First-principles data

GGA-PBEsol predicts that the (010) surface of SrMgZn2F8 in Cmmm (3.5 Å film) has an ionization energy of 6.69 eV. mBEEF gives a neutral Mg vacancy in BaMg2PtSi in I4mm (25-atom cell) (remark: doubtful: the average over energy may be far from the value at the Fermi level itself, and can even change the other way) a density of electronic states g(E) within roughly 0.4 eV on either side of the Fermi level of 0.480 states/eV per atom. EV93 gives V3Mo (010) in #63 (d_slab = 8.4 Å) a density of electronic states g(E) within roughly 0.2 eV on either side of the Fermi level of 1.307 states/eV per atom. r²SCAN gives PtCuAl4 (001) in #12 (d_slab = 21.1 Å) a ⟨dNN⟩ of 2.485 angstrom, a slab thickness between the outermost nuclei of 19.90 angstrom and a smallest interatomic separation of 2.414 angstrom.